r²SCAN predicts that IrSb2 (010) [P2_1/c, #14] (9.8 Å film) has a mean distance to the nearest neighbour of 2.583 Å, a distance between the film's outermost nuclei of 8.685 Å and a shortest distance between two atoms of 2.499 Å.

GGA-PBEsol gives a (100) film of Ti2Pd2Ag (about 15 Å thick (on the ordered crystal's own axes), with Cu for the outermost Pd) a mean distance to the nearest neighbour of 2.630 Å, a height between the outermost atoms of 13.20 Å and a distance from a replaced site to the nearest atom of the rest of the film of 2.582 Å.

r²SCAN gives the (110) surface of MgYPt2 [Fm-3m] (4.7 Å film) a mean distance to the nearest neighbour of 2.740 Å, a distance between the film's outermost nuclei of 2.721 Å and a shortest distance between two atoms of 2.739 Å.

r²SCAN predicts that PdAuAgIn (100) [I-4m2, #119] (10.4 Å film) has a mean distance to the nearest neighbour of 2.809 Å, a distance between the film's outermost nuclei of 8.845 Å and a shortest distance between two atoms of 2.756 Å.

HSE gives LaAs2 (001) [P2_1/c, #14] (10.2 Å film) a mean distance to the nearest neighbour of 2.668 Å, a distance between the film's outermost nuclei of 8.392 Å and a shortest distance between two atoms of 2.487 Å.

r²SCAN gives the (110) surface of Pb4GeSe5 [I4] (13.4 Å film) a mean distance to the nearest neighbour of 2.762 Å, a distance between the film's outermost nuclei of 11.96 Å and a shortest distance between two atoms of 2.527 Å.

r²SCAN predicts that BaIrRhB2 (100) [I-4m2, #119] (3.9 Å film) has a mean distance to the nearest neighbour of 2.232 Å, a distance between the film's outermost nuclei of 2.463 Å and a shortest distance between two atoms of 1.976 Å.

HSE predicts that the (010) surface of Al3BP3As [Pmm2] (9.3 Å film) has a mean distance to the nearest neighbour of 2.234 Å, a distance between the film's outermost nuclei of 8.082 Å and a shortest distance between two atoms of 1.931 Å.

r²SCAN predicts that NbNi3 (10-10) [P6_3/mmc, #194] (8.8 Å film) has a mean distance to the nearest neighbour of 2.438 Å, a distance between the film's outermost nuclei of 7.065 Å and a shortest distance between two atoms of 2.388 Å.

r²SCAN predicts that Ta4SiSe8 (001) [F-43m, #216] (15.5 Å film) has a mean distance to the nearest neighbour of 2.446 Å, a distance between the film's outermost nuclei of 13.53 Å and a shortest distance between two atoms of 2.363 Å.

HSE06+D3 predicts that a sheet of ZrS2 [R-3m, #166] (2 layers) has a mean distance to the nearest neighbour of 2.558 Å, a height between the outermost atoms of 9.064 Å and a mean spacing of the layers of 6.188 Å.

r²SCAN gives Mn2Pd3 (101) [I4/mmm, #139] (9.0 Å film) (remark: not the ground state) a mean distance to the nearest neighbour of 2.599 Å, a distance between the film's outermost nuclei of 8.123 Å and a shortest distance between two atoms of 2.549 Å.

HSE predicts that the (001) surface of GaNbO4 [P2/c] (4.9 Å film) has a mean distance to the nearest neighbour of 1.846 Å, a distance between the film's outermost nuclei of 4.083 Å and a shortest distance between two atoms of 1.795 Å.

r²SCAN gives the (100) surface of CrRh2Co [I4/mmm] (7.4 Å film) a mean distance to the nearest neighbour of 2.577 Å, a distance between the film's outermost nuclei of 5.702 Å and a shortest distance between two atoms of 2.555 Å.

r²SCAN gives the (100) surface of Sn2SbSe4 [Fdd2] (10.4 Å film) a mean distance to the nearest neighbour of 2.669 Å, a distance between the film's outermost nuclei of 9.501 Å and a shortest distance between two atoms of 2.592 Å.

HSE gives Ca2MgSbBi (010) [Cmc2_1, #36] (8.7 Å film) a mean distance to the nearest neighbour of 2.990 Å, a distance between the film's outermost nuclei of 6.428 Å and a shortest distance between two atoms of 2.830 Å.

r²SCAN predicts that Nb4RhPt3 (110) [P4/mmm, #123] (3.9 Å film) has a mean distance to the nearest neighbour of 2.660 Å, a distance between the film's outermost nuclei of 1.856 Å and a shortest distance between two atoms of 2.642 Å.

r2SCAN+D3(BJ) predicts that a sheet of Ta3WSe8 [Cm, #8] (2 layers) has a mean distance to the nearest neighbour of 2.560 Å, a height between the outermost atoms of 9.831 Å and a mean spacing of the layers of 6.449 Å.

HSE predicts that Bi2SeO6 (110) [Ccce, #68] (8.0 Å film) has a mean distance to the nearest neighbour of 1.873 Å, a distance between the film's outermost nuclei of 7.713 Å and a shortest distance between two atoms of 1.613 Å.

r²SCAN gives β-Ca3N2 (10-10) (7.1 Å film) a mean distance to the nearest neighbour of 2.250 Å, a distance between the film's outermost nuclei of 5.262 Å and a shortest distance between two atoms of 2.182 Å.

r²SCAN gives LuAuIn (10-10) [P-62m, #189] (20.0 Å film) a mean distance to the nearest neighbour of 2.872 Å, a distance between the film's outermost nuclei of 18.49 Å and a shortest distance between two atoms of 2.799 Å.

GGA-PBEsol gives a (110) film of Mg3La4Sc (about 11 Å thick, with Y for the outermost La) a mean distance to the nearest neighbour of 3.198 Å, a height between the outermost atoms of 8.522 Å and a distance from a replaced site to the nearest atom of the rest of the film of 3.106 Å.

r²SCAN gives PdGeBi (100) [C2/m, #12] (8.8 Å film) a mean distance to the nearest neighbour of 2.614 Å, a distance between the film's outermost nuclei of 6.353 Å and a shortest distance between two atoms of 2.506 Å.

GGA-PBEsol gives a (11-20) film of FrCrSe2 (about 8 Å thick (on the ordered crystal's own axes), with Cs for the outermost Fr) a mean distance to the nearest neighbour of 2.716 Å, a height between the outermost atoms of 7.037 Å and a distance from a replaced site to the nearest atom of the rest of the film of 3.802 Å.

r²SCAN predicts that Au4Si (110) [I-42m, #121] (4.0 Å film) has a mean distance to the nearest neighbour of 2.385 Å, a distance between the film's outermost nuclei of 3.025 Å and a shortest distance between two atoms of 2.363 Å.

r²SCAN gives the (001) surface of HfIn2 [I41/amd] (6.7 Å film) a mean distance to the nearest neighbour of 3.049 Å, a distance between the film's outermost nuclei of 5.096 Å and a shortest distance between two atoms of 3.002 Å.

r²SCAN predicts that BaMnPtO6 (11-20) [P312, #149] (7.7 Å film) has a mean distance to the nearest neighbour of 1.903 Å, a distance between the film's outermost nuclei of 7.306 Å and a shortest distance between two atoms of 1.611 Å.

HSE predicts that the (001) surface of IrPTe [Pbca] (12.2 Å film) has a mean distance to the nearest neighbour of 2.390 Å, a distance between the film's outermost nuclei of 10.63 Å and a shortest distance between two atoms of 2.278 Å.

r²SCAN predicts that the (110) surface of Nb2WCrC2 [P4mm] (8.9 Å film) has a mean distance to the nearest neighbour of 2.060 Å, a distance between the film's outermost nuclei of 6.991 Å and a shortest distance between two atoms of 1.919 Å.

GGA-PBEsol gives a (10-10) film of YPt2Ga (about 11 Å thick (on the ordered crystal's own axes), with Pd for the outermost Pt) a mean distance to the nearest neighbour of 2.638 Å, a height between the outermost atoms of 9.761 Å and a distance from a replaced site to the nearest atom of the rest of the film of 2.532 Å.

r²SCAN predicts that La3Rh2CuIn3 (10-10) [P-62m, #189] (19.5 Å film) has a mean distance to the nearest neighbour of 2.866 Å, a distance between the film's outermost nuclei of 18.44 Å and a shortest distance between two atoms of 2.722 Å.

GGA-PBEsol gives a (100) film of ZrS (about 9 Å thick, with Te for the outermost S) a mean distance to the nearest neighbour of 2.581 Å, a height between the outermost atoms of 8.523 Å and a distance from a replaced site to the nearest atom of the rest of the film of 2.828 Å.